DFT results

crystal	space group	system	functional	remark	isotropic ¹⁷⁷Hf hyperfine coupling a [MHz]	axial ¹⁷⁷Hf hyperfine coupling b (A∥ = a + 2b) [MHz]
monoclinic hafnium dioxide	No. 14	W_Hf–Ca_Hf center, charge -2, spin 1, about C1 symmetry, nucleus: Hf with 7 O at 2.04 to 2.24 Å, 3.4 Å from the atom with the most spin	HSE06 hybrid DFT	hardly checked against measurements for such a metal; the isotropic part lacks core polarization	8.20	0.25
alpha-Al2O3	R-3c	Hf on Al's site next to a vacancy of O, charge -2, spin 1/2, about C1 symmetry, nucleus: Hf with 5 O at 2.10 to 2.33 Å, part of the defect and with the most spin	r2SCAN on HSE06 geometries	hardly checked against measurements for such a metal; the orbital term is left out, and may be large; the isotropic part lacks core polarization	6.29	-11.5
HfZrO4 (hafnium zirconate)	No. 7	N_O–F_O center, polar orthorhombic phase, Hf and Zr in alternate (001) planes, charge -1, spin 1/2, on the O site with 1 Hf and 2 Zr at a mean 2.11 Å and the O site with 2 Hf and 2 Zr at a mean 2.19 Å, about C1 symmetry, nucleus: Hf with 7 O at 2.06 to 2.23 Å, 3.38 Å from the atom with the most spin	PBEsol on HSE06 geometries	hardly checked against measurements for such a metal; the isotropic part lacks core polarization	23.3	-1.00
α-quartz silicon dioxide	No. 154	Li_i–Hf_Si center, charge 0, spin 1/2, about C2 symmetry, nucleus: Hf with 4 O at 1.94 to 2.05 Å, part of the defect and with the most spin	PBEsol on HSE06 geometries	hardly checked against measurements for such a metal; this charge is never the stable one; the orbital term is left out, and may be large; the isotropic part lacks core polarization	695	3.76
HfSiO4 (hafnium orthosilicate)	No. 141	F_O–B_Si center, charge +1, spin 1/2, about Cs symmetry, nucleus: Hf with 8 O at 2.04 to 2.38 Å, 2.38 Å from the atom with the most spin	DD-PBE0 on HSE06 geometries	the isotropic part lacks core polarization	-8.03	-0.55